Simulation summary

Formula & Space group & Case & Functional & Remark & Result \\
\hline
gallium(III) nitride & - & H$_\text{i}$-As$_\text{N}$, charge -1, atom: As with 4 Ga at 2.26 to 2.30 Å, part of the defect & r2SCAN ΔSCF & such values missed their lab check & core-level As 3d binding-energy shift (relative to As on Ga's site at charge +2) -5.51 eV; initial-state part of the As 3d shift (relative to As on Ga's site at charge +2) -5.56 eV; final-state (screening) part of the As 3d shift (relative to As on Ga's site at charge +2) 0.05 eV \\
elemental silicon & - & Cl$_\text{i}$-As$_\text{Si}$, charge 0, atom: As with 6 Si at 2.37 to 2.94 Å and 1 Cl at 2.70 Å, part of the defect & r2SCAN ΔSCF & such values missed their lab check; one k-point can split like atoms by about 0.3 eV & core-level As 3d binding-energy shift (relative to As on Si's site at charge +1) -1.44 eV; initial-state part of the As 3d shift (relative to As on Si's site at charge +1) -1.23 eV; final-state (screening) part of the As 3d shift (relative to As on Si's site at charge +1) -0.21 eV \\
Al2O3 on As-terminated GaAs(001) & - & As atom (bonded to 1 H at 1.52 Å, 2 Ga at 2.44 to 2.48 Å and 1 Al at 2.79 Å; 1.0 Å into the GaAs from the interface) in a stack & PBEsol ΔSCF on HSE06 geometries & atoms' shifts narrowly missed their lab check; one small model of the interface & core-level As 3d binding-energy shift (relative to the mean line inside the GaAs) -0.09 eV; initial-state part of the As 3d shift (relative to the mean line inside the GaAs) -0.36 eV; final-state (screening) part of the As 3d shift (relative to the mean line inside the GaAs) 0.27 eV \\
Al$_{2}$O$_{3}$/In$_{0.5}$Ga$_{0.5}$As(001) stack (As-terminated substrate) & - & As atom (bonded to 1 Al at 2.43 Å, 1 Ga at 2.44 Å and 1 In at 2.61 Å; 4.5 Å from the defect's centre; 1.0 Å into the In0.5Ga0.5As from the interface) at an As dangling bond (backed by one Al, one Ga and one In) (charge -1; 0.8 Å into the In0.5Ga0.5As from the interface) in a stack & r2SCAN ΔSCF on HSE06 geometries & atoms' shifts narrowly missed their lab check; one small model of the interface; the alloy is an ordered stand-in & core-level As 3d binding-energy shift (relative to the same atom without the defect) -0.21 eV \\
HfO2 on GaAs(110) & - & As atom (bonded to 3 Ga at 2.42 to 2.49 Å and 2 Hf at 2.85 Å; 1.3 Å into the GaAs from the interface) in a stack & HSE06 ΔSCF & atoms' shifts narrowly missed their lab check; one small model of the interface & core-level As 3d binding-energy shift (relative to the mean line inside the GaAs) -0.08 eV \\
alpha-quartz silicon dioxide & P3$_{2}$21 & As$_\text{Si}$-Al$_\text{Si}$, charge 0, atom: As with 4 O at 1.64 to 1.70 Å, part of the defect & PBEsol ΔSCF on r2SCAN geometries & such values missed their lab check & core-level As 3d binding-energy shift (relative to As on Si's site at charge +1) -1.21 eV \\
zinc-blende GaAs & F-43m & vacancy of As next to a vacancy of Ga, charge -2, atom: As with 3 Ga at 2.41 to 2.42 Å, 2.2 Å from the defect & r2SCAN ΔSCF & such values missed their lab check; one k-point can split like atoms by about 0.3 eV & core-level As 3d binding-energy shift (relative to the perfect crystal) -1.19 eV; initial-state part of the As 3d shift (relative to the perfect crystal) -1.19 eV; final-state (screening) part of the As 3d shift (relative to the perfect crystal) 0.00 eV \\
cubic diamond (carbon) & - & C$_\text{i}$-As$_\text{C}$, charge -1, atom: As with 5 C at 1.79 to 1.99 Å, part of the defect & PBEsol ΔSCF on r2SCAN geometries & such values missed their lab check & core-level As 3d binding-energy shift (relative to As on C's site at charge +1) -3.08 eV \\